GGA-PBEsol predicts that Mo substituting for Cu at the (112)[1-10] symmetric tilt grain boundary in θ-CuAl2 (one solute atom per 0.83 nm²) (remark: not checked against measurements) has a minimum segregation energy over all sites, relative to a substitutional site in bulk CuAl2 (negative if bound) of -0.96 eV. PW6B95-D3(BJ)//ωB97X-D3(BJ) predicts that the protonolysis reaction RuCl4 + (CH3)2NNH2 → Ru(CH3N(CH3)NH)Cl3 + HCl in the gas phase (remark: the same calculation in ωB97M-V missed its lab check on transition metals' reaction enthalpies; a ground state's spin is unsure) has an enthalpy change from reactants to products at 298 K of -65.4 kJ/mol. B3LYP-D4/C-PCM predicts that hydrolysis of the Mo–O bond in the MoO3 cluster model MoO2(OH)-OMoO2OH by H2O in aqueous solution (extra explicit H2O: 6, medium: pure water, reaction: hydrolysis) (remark: this method missed its lab check; the metal has fewer neighbors than in many solids, so may react far more easily than its film; the metal may hold too few waters; ωB97M-V's barriers on metals are below measured ones; forms with a further bridge, which can be much lower, were left out) has a Gibbs free energy rise ΔG (25 °C, between the two barrier-defining points of ωB97M-V) of 67.3 kJ/mol. r2SCAN+rVV10//rev-vdW-DF2 gives the reaction Hf(CH3)2Cp2(g) + SiCl4(g) + 9 H2(g) → HfSi(s) + 9/2 C2H4(g) + 3 CH4(g) + 4 HCl(g) (remark: this method missed its lab check, putting depositions too far uphill) a reaction energy without zero-point or thermal corrections of 0.95 eV, a Gibbs free energy change at 200 °C for gaseous reactants and products each at 1 bar of 0.66 eV, a Gibbs free energy change at 300 °C for gaseous reactants and products each at 1 bar of 0.39 eV and a Gibbs free energy change at 400 °C for gaseous reactants and products each at 1 bar of 0.16 eV. r2SCAN+rVV10//rev-vdW-DF2 gives the reaction Al(N(CH3)2)2(Cp)* → Al(N(CH3)2)(Cp)* + N(CH3)2* on Al/Cu-terminated η2-CuAl(001) (axes b < c < a) (remark: the same calculation in rev-vdW-DF2 missed its lab check) a transition-state level on the energy profile, with the gas-phase reactant as zero of -2.60 eV. HSE gives Zn replacing Hf (Zn(Hf)) in HfZrO4 [Pc] (polar orthorhombic phase, Hf and Zr in alternate (001) planes, charge -1, spin 1/2, about C1 symmetry, nucleus: Hf with 7 O at 2.03 to 2.27 Å, 4.69 Å from the atom with the most spin) (remark: this charge is never the stable one; the isotropic part lacks core polarization) a ¹⁷⁷Hf isotropic hyperfine parameter a_iso of 3.19 MHz and a dipolar ¹⁷⁷Hf hyperfine coupling constant T (A∥ = a_iso + 2T) of 0.92 MHz. r²SCAN predicts that C replacing O (C(O)) in MgO [Fm-3m] has a C–O nearest-neighbour bond length for charge +6 of 1.40 Å and an off-center displacement of C (charge state +6) of 1.76 Å. HSE06 ΔSCF on r2SCAN+rVV10 geometries predicts that a C atom (in C5H16NSi, which has no bond to the surface; bonded to 3 H and Si; one of 3 alike) of reacted SiMe3(NMe2) (turned into C5H16NSi (with H from the slab, with no bond to the surface)) on am-Ta2O5 with a surface OH concentration of 4.7 per nm² (adsorption density 0.79 nm⁻²) (remark: not checked against measurements; one small patch, and a learned potential made the glass; the surface is metastable, as it has a lower form; other products may be lower) has a C 1s core-level shift relative to C bonded to 3 H and one Si in gas-phase SiMe3(NMe2) of 0.13 eV. r2SCAN+rVV10 predicts that Nd-doped polar orthorhombic HfO2 (Pca2₁) with Nd on 6.25% of cation sites and charge-compensating vacancies on 1.56% of O sites ((001) layer biaxially strained by 0%, one Hf30Nd2O63 quasirandom cell, no configurational averaging) has a mean BEC of Nd of 4.15 e, a mean BEC of Hf of 5.18 e and a mean BEC of O of -2.60 e. ωB97X-D3(BJ) gives gaseous Cu(NH3)⁻ (singlet, in loosely held pieces, anion of: amminecopper) an interatomic distance d(Cu-N) of 3.669 Å. DD-RSH-CAM predicts that Mo replacing Al (Mo(Al)) in luzonite Ga3AlAs4 [P-43m] (alloy with ordered site occupancies) has a luminescence band width at 300 K for capture of an electron by the defect with charge +1 of 0.25 eV. TASK on r2SCAN geometries predicts that F-43m InSb containing 4.5×10²⁰ cm⁻³ of B_In defects (3.12% of In sites) (without spin-orbit coupling, r2SCAN+rVV10 cell size and shape kept as before doping, periodically spaced neutral dopants) (remark: not checked against measurements) has a CB velocity ratio (doped/undoped, corrected for zone folding, at the EF expected for 1 e⁻ per dopant) of 0.96, a spectral weight of the unfolded conduction band at the level corresponding to one electron per dopant of 93 %, a contribution of boron orbitals to the conduction band at the hypothetical Fermi surface for one electron per dopant of 3.7 % and a projection of the pristine host conduction band onto the atom the dopant replaces, at the Fermi energy assuming one electron per dopant of 1.5 %.